At the PBEsol level, a (110)-oriented surface of RuTi<sub>3</sub> (Fm-3m) (8.8 Å film) shows a vacuum work function of 4.30 eV.
According to r2SCAN+rVV10, the (110) surface of Ti3Cu (P4/mmm) (8.1 Å film) has a vacuum work function of 4.12 eV.
According to r2SCAN+D3(BJ), HfMo<sub>4</sub>O<sub>16</sub>Zr (C2/m) has a density of 4.751 g/cm3, an average nearest-neighbour interatomic distance of 1.789 angstrom, a cell length a of 14.08 angstrom, a lattice constant b of 5.997 angstrom, a cell parameter along the c axis of 9.738 angstrom and an angle β between the conventional lattice vectors a and c of 129.3 degrees.
According to r2SCAN, a neutral P vacancy (site 2 of 5) in AlB5P5As (Pm) (24-atom cell) (remark: doubtful: the cell, or its vacuum, may be too small for this result) has a mean outward displacement of first-shell atoms from the defect site of 0.715 angstrom and a maximum change in position of a host atom of 0.852 angstrom.
At the mBEEF level, a neutral Rh antisite on the Ir site (Rh<sub>Ir</sub>) in Ir<sub>2</sub>NbRh (P4/mmm) (32-atom cell) shows a density of states N(E) averaged over approximately E<sub>F</sub> ± 0.4 eV of 0.435 states/eV per atom.
At the PET-OMAD-S (machine-learned potential) level, a Na dopant on a Ca site (Na<sub>Ca</sub>) in CaNiO<sub>3</sub> (R-3c) (1 in 8) shows a substitution energy of 4.72 eV.
According to HISS, the (101) surface of Zr3Ir (I-42m) (12.5 Å film) has a density of states N(E) averaged over approximately E<sub>F</sub> ± 0.2 eV of 0.827 states/eV per atom.
At the HSE06 level, Ga2SeSTe (Cc) shows an E<sub>onset</sub> (α = 10 μm⁻¹) of 3.453 eV, a R at 589 nm of 19.83 %, a n at 589 nm of 2.605, an extinction coefficient at 589 nm of 0.000, a n at 193 nm of 2.396 and an extinction coefficient at 193 nm of 1.953.
At the PET-OMat-S (machine-learned potential) level, a (11-20)-oriented surface of La<sub>2</sub>NiPdSb<sub>2</sub> (P-6m2) (4.5 Å film) shows a surface energy γ of 0.85 J m-2.
At the r2SCAN level, GeSi<sub>5</sub>Ta<sub>3</sub> (C2) shows an average distance d<sub>avg</sub> from Si to the 14 nearest atoms of 2.860 angstrom and an average distance d<sub>avg</sub> from Ge to the 14 nearest atoms of 2.869 angstrom.
At the r2SCAN+rVV10 level, a neutral In interstitial in InCoF6 (R-3) (32-atom cell) shows a spin polarization P close to the Fermi level of -100 %, a net spin magnetisation per cell of 13 Bohr magnetons and a largest single-site spin moment (m<sub>max</sub>) of 2.989 Bohr magnetons.
At the PBEsol+U level, scheelite-type GeO<sub>4</sub>Zr shows a calculated widest DOS gap near the Fermi level E<sub>F</sub> of 3.989 eV and a calculated highest occupied to lowest unoccupied eigenvalue gap of 3.989 eV.
According to HSE06, As<sub>2</sub>La<sub>6</sub>S (C2/m) has a mean atomic volume of 30.7 Å³ per atom.
According to r2SCAN, AuCu2Sn3 (R-3c) has a cell length a of 7.331 angstrom and a cell parameter along the c axis of 15.55 angstrom.
At the r2SCAN level, the (11-20) surface of Ca2NiCu (R3m) (6.1 Å film) shows a density of states N(E) averaged over approximately E<sub>F</sub> ± 0.2 eV of 0.700 states/eV per atom.
According to HSEsol, a (010)-oriented surface of In<sub>3</sub>La<sub>3</sub>Rh<sub>2</sub> (C2/m) (11.9 Å film) has a vacuum work function of 3.46 eV.